DFT results

r²SCAN ΔSCF on r²SCAN+rVV10 geometries run on clean RuAl(110) surface, surface Al atom (bonded to 6 Ru and 3 Al, and to Cl of the adsorbate; level with the adsorbate-free surface's top heavy atom) beside reacted HfCl4 (split into Cl3Hf (on Al and Ru) and Cl (on Al and Ru)), coverage = 1.00/nm2 (remark: its lab check passed, but had no case like this; other products may be lower) finished: Al 2p3/2 relative binding energy (substrate line set to zero) = 0.80 eV, ΔBE_initial(Al 2p3/2) vs. substrate peak = 0.88 eV, final-state (screening) contribution to the Al 2p3/2 binding energy shift from the substrate line = -0.08 eV
PBEsol ΔSCF on r²SCAN+rVV10 geometries run on amorphous Al2O3 with a surface OH density of 7.2 nm⁻², surface Al atom (bonded to 5 O, and to O of the adsorbate; 1.9 Å below the adsorbate-free surface's top heavy atom) beside intact adsorbed acetylacetone (enol), coverage = 0.90/nm2 (remark: one small patch, and a learned potential made the glass; the surface is metastable, as it has a lower form) finished: Al 2p3/2 relative binding energy (substrate line set to zero) = 0.73 eV
RPBE ΔSCF on r²SCAN+rVV10 geometries run on bare NiAl(110), surface Al atom (bonded to 6 Ni and 2 Al, and to F and N of the adsorbate; 0.3 Å above the adsorbate-free surface's top heavy atom) beside reacted NF3 (split into N (on Al and Ni) and 3 × F (on Al)), coverage 1.08 per nm² (remark: its lab check passed, but had no case like this; other products may be lower) finished: Al 2p3/2 relative binding energy (substrate line set to zero) = 0.68 eV
r²SCAN ΔSCF on r²SCAN+rVV10 geometries run on bare Si(100), with buckled dimers (p(2×2)), Al atom (in CH3Al; bonded to C, and to 3 Si of the surface) of reacted AlHMe2 (split into CH4Al (on Si) and CH3 (on Si)), coverage 0.85 per nm² (remark: not checked against measurements; other products may be lower) finished: core-level Al 2p3/2 binding-energy shift (relative to Al bonded to H and 2 C in gaseous AlHMe2) = -1.28 eV, initial-state part of the Al 2p3/2 shift (relative to Al bonded to H and 2 C in gaseous AlHMe2) = 1.98 eV, final-state (screening) part of the Al 2p3/2 shift (relative to Al bonded to H and 2 C in gaseous AlHMe2) = -3.26 eV
PBEsol ΔSCF on r²SCAN+rVV10 geometries run on AlN(10-10) fully covered with Al-NH2 and N-H groups (one NH2 per top Al, one H per top N), Al atom (in C4H10Al; bonded to 2 C, and to 2 N of the surface) of the adsorbed product of the step N-H* + AlEt3 → N-AlEt2* + C2H6, coverage = 1.08/nm2 (remark: not checked against measurements; the product may have lower forms) finished: Al 2p3/2 core-level shift relative to Al bonded to 3 C in gas-phase AlEt3 = -1.96 eV
HSE06 ΔSCF on r²SCAN+rVV10 geometries run on (101) surface of α-cristobalite SiO2 with a single-silanol density of 4.9 nm⁻², Al atom (in AlCl; bonded to Cl, and to 2 O and Si of the surface) of reacted AlCl (turned into AlClHO (with OH from the slab, on O and Si)), coverage = 0.61/nm2 (remark: not checked against measurements; other products may be lower) finished: core-level Al 2p3/2 binding-energy shift (relative to Al bonded to Cl in gaseous aluminium monochloride) = -1.80 eV